DFT results

| Formula | Symmetry | System | Theory | Remark | Result |
|---|---|---|---|---|---|
| HfO2 | Pca21 | Ta on Hf's site next to Zr on Hf's site, charge 0, spin 1/2, about C1 symmetry, nucleus: O with 3 Hf at 2.03 to 2.14 Å, 3.47 Å from the atom with the most spin | HSE06 hybrid DFT | the electron may be partly the host's own | isotropic ¹⁷O HFCC -5.96 MHz; anisotropic part b of the ¹⁷O hyperfine interaction (A∥ = a_iso + 2b) -0.93 MHz; nuclear quadrupole coupling constant of ¹⁷O 1.84 MHz; EFG asymmetry parameter η 0.54; Voronoi spin population of the atom 0.010 electrons; Ns↑ − Ns↓ in the atom's PAW sphere 0.001 electrons |
| sapphire (aluminium oxide) | - | F_O–Ga_Al center, charge 0, spin 1/2, about C1 symmetry, nucleus: O with 3 Al at 1.85 to 1.98 Å and 1 Ga at 2.02 Å, 2.02 Å from the atom with the most spin | DD-PBE0 on HSE06 geometries | this charge is never the stable one | isotropic ¹⁷O HFCC -13.8 MHz; anisotropic part b of the ¹⁷O hyperfine interaction (A∥ = a_iso + 2b) -2.43 MHz; nuclear quadrupole coupling constant of ¹⁷O 2.29 MHz; Voronoi spin population of the atom 0.012 electrons |
| HfZrO4 | Pc | Ga on Hf's site next to a vacancy of O, polar orthorhombic phase, Hf and Zr in alternate (001) planes, charge 0, spin 1/2, on the O site with 2 Hf and 1 Zr at a mean 2.11 Å, about C1 symmetry, nucleus: O with 2 Zr at 2.09 to 2.21 Å, 1 Hf at 2.19 Å and 1 Ga at 2.27 Å, 2.27 Å from the atom with the most spin | HSE06 hybrid DFT | this charge is never the stable one | isotropic ¹⁷O HFCC -12.3 MHz; anisotropic part b of the ¹⁷O hyperfine interaction (A∥ = a_iso + 2b) -2.17 MHz; nuclear quadrupole coupling constant of ¹⁷O -1.66 MHz; EFG asymmetry parameter η 0.04; Voronoi spin population of the atom 0.017 electrons; Ns↑ − Ns↓ in the atom's PAW sphere 0.001 electrons |
| m-zirconium oxide | - | N_O–Ti_Zr center, charge 0, spin 1/2, on the O site with 3 Zr at a mean 2.09 Å, about C1 symmetry, nucleus: O with 3 Zr at 2.05 to 2.16 Å, 2.83 Å from the atom with the most spin | PBEsol on HSE06 geometries | this charge is never the stable one | isotropic ¹⁷O HFCC -3.93 MHz; anisotropic part b of the ¹⁷O hyperfine interaction (A∥ = a_iso + 2b) -5.13 MHz; nuclear quadrupole coupling constant of ¹⁷O -0.49 MHz; Voronoi spin population of the atom 0.033 electrons |
| monoclinic gallia | - | Fe_Ga–Mg_Ga center, charge -1, spin 5/2, on the Ga site with 6 O at a mean 2.00 Å and the Ga site with 6 O at a mean 2.00 Å, about C1 symmetry, nucleus: O with 1 Ga at 1.81 Å, 1 Fe at 1.89 Å and 1 Mg at 2.04 Å, 1.89 Å from the atom with the most spin | DD-PBE0 on HSE06 geometries | - | isotropic ¹⁷O HFCC -14.5 MHz; anisotropic part b of the ¹⁷O hyperfine interaction (A∥ = a_iso + 2b) -2.32 MHz; nuclear quadrupole coupling constant of ¹⁷O -4.00 MHz; Voronoi spin population of the atom 0.181 electrons |